DFT results

crystal & space group & system & method & C_Q(⁷³Ge) [MHz] & η_Q & net unpaired spin inside the atomic Voronoi polyhedron [electrons] & s-orbital spin population in the atom's PAW sphere [electrons] & p-projected spin magnetization within the atom's PAW sphere [electrons] & d-projected spin magnetization within the atom's PAW sphere [electrons] \\
\hline
rutile GeO₂ & No. 136 & chromium dopant on a germanium site, charge +1, spin 1/2, about D2h symmetry, nucleus: Ge with 6 O at 1.86 to 1.90 Å, 2.89 Å from the atom with the most spin, mean of 2 alike & HSE06 & 14.6 & 0.23 & 0.011 & 0.007 & 0.007 & 0.001 \\